DFT results

We ran MACE-MPA-0+D3(BJ) (machine-learned potential) on Ca2TiPb3O10 in P-1 and found that its cell volume per atom is 14 Å³/atom.
We ran MACE-MPA-0 (machine-learned potential) on Mn3Cr5Fe3Si5 in #160 and found that its cell volume per atom is 11 Å³/atom.
We ran r2SCAN on Cu4In4Se5S3 in Imm2 and found that its cell volume per atom is 23 Å³/atom.
When SrInGaO4 in #74 is calculated with SOGGA11, the cell volume per atom is 14 Å³/atom.
We ran LDA on Nb3MoCo3 in #183 and found that its cell volume per atom is 14 Å³/atom.
When PtNi2Te3Se2S in #1 is calculated with rev-vdW-DF2, the cell volume per atom is 20 Å³/atom.
We ran PBEsol on NiAu4Ag in #123 and found that its cell volume per atom is 16 Å³/atom.
When CdMgZn4Te6 in #8 is calculated with PBEsol, the cell volume per atom is 30 Å³/atom.